Computed values

formula  system  theory  remark  result
amorphous In-Zn mixed oxide with a molar In-to-Zn ratio of 1:3  Zn atom (bonded to 4 O at 1.90 to 2.11 Å), quenched sample no. 3, free of defects  r²SCAN  such values missed their lab check; a learned potential made the glass  zinc-67 quadrupolar coupling C_Q 21.4 MHz; asymmetry parameter of the nuclear quadrupole interaction 0.61
amorphous In-Ga-Zn oxide (In:Ga:Zn = 1:1:4)  Zn atom (bonded to 5 O at 1.92 to 2.38 Å), defect-free, quenched sample 2  HSE06 on r2SCAN geometries  such values missed their lab check; a learned potential made the glass  zinc-67 quadrupolar coupling C_Q -16.7 MHz
amorphous InGaZnO4 of low density (4.75 g/cm³)  Zn atom (bonded to 4 O at 1.91 to 2.12 Å), defect-free, quenched sample 6  r2SCAN with semicore states  such values missed their lab check; a learned potential made the glass; the sign means little, as η is near 1  zinc-67 quadrupolar coupling C_Q 24.9 MHz
amorphous oxide with a metal composition of In:Ga:Zn = 3:1:2  Zn atom (bonded to 4 O; 3.75 Å from the defect) at an O vacancy (charge 0; the missing O was bonded to 3 In; nearest metals In at 1.3 Å, In at 1.9 Å, In at 2.6 Å, In at 3.6 Å and Zn at 3.8 Å)  LAK on r2SCAN geometries  such values missed their lab check; a learned potential made the glass  zinc-67 quadrupolar coupling C_Q -27.7 MHz
amorphous oxide with a metal composition of In:Ga:Zn = 2:1:3  Zn atom (bonded to 4 O; 3.97 Å from the defect) at interstitial H (charge +1; as a hydroxyl; nearest metals Zn at 2.4 Å, Zn at 2.4 Å, In at 2.7 Å, In at 2.8 Å and In at 2.8 Å)  LAK on r2SCAN geometries  such values missed their lab check; a learned potential made the glass  zinc-67 quadrupolar coupling C_Q -12.3 MHz
amorphous Ga-Zn mixed oxide with a molar Ga-to-Zn ratio of 1:2  Zn atom (bonded to 4 O and 1 H; to 5 O without the defect; 1.85 Å from the defect) at an O vacancy holding one H (charge +1; as H on metal; the missing O was bonded to 2 Ga and 1 Zn; nearest metals Ga at 1.8 Å, Zn at 1.9 Å, Zn at 2.5 Å, Ga at 3.2 Å and Zn at 3.6 Å)  LAK on r2SCAN geometries  such values missed their lab check; a learned potential made the glass; includes a lasting rearrangement of the glass; the sign means little, as η is near 1  zinc-67 quadrupolar coupling C_Q 23.1 MHz
amorphous In-Ga-Zn oxide (In:Ga:Zn = 1:3:2)  Zn atom (bonded to 4 O; 3.37 Å from the defect) at an O vacancy holding one H (charge +1; as H on metal; the missing O was bonded to 1 In and 2 Ga; nearest metals Ga at 1.8 Å, In at 2.1 Å, Ga at 2.8 Å, Ga at 3.2 Å and Ga at 3.2 Å)  r²SCAN  such values missed their lab check; a learned potential made the glass  zinc-67 quadrupolar coupling C_Q 20.9 MHz; asymmetry parameter of the nuclear quadrupole interaction 0.34
amorphous In-Ga-Zn oxide (In:Ga:Zn = 5:1:3)  Zn atom (bonded to 4 O at 1.86 to 2.23 Å), defect-free, quenched sample 4  LAK on r2SCAN geometries  such values missed their lab check; a learned potential made the glass  zinc-67 quadrupolar coupling C_Q 38.6 MHz